First-principles data

formula; case; method; remark; minimum H-Al distance [Å]; additional expansion perpendicular to the boundary plane vs. the clean boundary [Å]
hydrogen-containing Σ = 3 (111)[1-10] symmetrical tilt (coherent twin) boundary in face-centred cubic Al; interstitial site, solute coverage 1.21 atoms/nm²; r2SCAN meta-GGA; the solute's site lies off the boundary plane; 1.79; 0.00